{"formula": "amorphous InGaZnO4 (a-InGaZnO4)", "case": "Zn atom (neighbours O at 1.87, 1.89 and 1.91 Å; nearest metal Ga at 2.98 Å; 2.7 Å from the defect) at an O vacancy (charge +2; the missing O was bonded to 1 In, 2 Ga and 1 Zn; nearest metals Ga at 2.2 Å, Ga at 2.2 Å, In at 2.3 Å, Zn at 2.7 Å and In at 3.3 Å)", "xc": "r²SCAN ΔSCF", "remark": "not checked against measurements; a learned potential made the glass; without the cell's charged background, about 0.2 eV higher per unit of positive charge", "EB(Zn 2p) − ⟨EB(Zn 2p, defect-free film)⟩ [eV]": 0.69}
{"formula": "α-cristobalite SiO2(101) with 4.9 Si-H per nm²", "case": "etch step (*O)3SiH + HF(g) + NH3(g) → (*O)3SiF + H2(g) + NH3(g) (HF replacing H, with NH3 as the proton's relay), in-plane cell area of 1.63 nm²", "xc": "r²SCAN+rVV10", "remark": "this method missed its lab check on barriers; a higher saddle may lie on the way; the saddle covers only a later part of the step; the saddle covers only part of the step", "ΔE‡_rev (adsorbed products → TS) [eV]": 1.40}
{"formula": "gaseous W(CO)(NO)", "case": "name: carbonyl(nitrosyl)tungsten", "xc": "B2GP-PLYP-D3(BJ)//ωB97X-D3(BJ)", "remark": "not checked against measurements; spin-contaminated", "vertical IP [eV]": 7.57, "vertical electron affinity [eV]": 2.03, "AEA [eV]": 2.10, "anion VDE [eV]": 2.13}
{"formula": "gaseous SnCl3(NHtBu)", "case": "name: (tert-butylamido)trichlorotin", "xc": "PBE0-D3(BJ)//ωB97X-D3(BJ)", "remark": "not checked against measurements; the ion is at best metastable", "adiabatic ionization energy [eV]": 8.46}
{"formula": "m-hafnium oxide", "case": "pair made of an interstitial hydrogen atom and nitrogen substituting for oxygen, 4-fold Hf-coordinated O site, mean distance 2.20 Å, total magnetic moment 1 μB for q = -1 and 0 μB for q = -2, metastable configuration for q = -1", "xc": "HSE06 hybrid DFT", "remark": "one charge is never the lowest (negative U); the pair isn't bound at some charges; the host also self-traps holes; such energies were too low in their lab check", "vertical luminescence energy for valence-band hole capture, initial defect charge -2 [eV]": 1.18, "vertical valence-band-to-defect transition energy, initial charge -1 [eV]": 4.86}
{"formula": "amorphous In-Ga-Zn oxide (In:Ga:Zn = 1:3:6)", "case": "O atom (bonded to 3 Zn; 3.05 Å from the defect) at an O vacancy (charge +2; the missing O was bonded to 4 Zn; nearest metals Zn at 2.2 Å, Zn at 2.3 Å, Zn at 2.5 Å, Zn at 2.6 Å and Zn at 2.7 Å)", "xc": "r2SCAN meta-GGA", "remark": "not checked against measurements; a learned potential made the glass; without the cell's charged background, about 0.2 eV higher per unit of positive charge; with the core hole its sign may differ", "initial-state oxygen 1s core-electron binding energy minus its mean value in the film without defects [eV]": 0.34, "change in the atom's initial-state O 1s binding energy on introducing the defect [eV]": 0.63}
{"formula": "gaseous bis(1-dimethylamino-2-propoxo)nickel (Ni(dmap)2)", "case": "C atom (bonded to 3 H and C; one of 2 alike), molecule in isolation", "xc": "r²SCAN on r²SCAN+rVV10 geometries", "Bader charge on C in the ground state [e]": -0.01, "final-state partial charge on C from Bader analysis, including the charge of the core hole [e]": -1.09}
{"formula": "otherwise hydrogen-terminated Si(110) surface", "case": "band of the bend of SiH bonded to three Si (2 modes per cell) at the reacting site before the step SbH3(g) → SbH2* + H* (at two bonded surface atoms (bare Si and bare Si)), simulation cell of 1.3 nm²", "xc": "r²SCAN+rVV10", "mean harmonic wavenumber weighted by IR intensity [cm-1]": 624, "harmonic wavenumber with deuterium substituted for hydrogen [cm-1]": 467}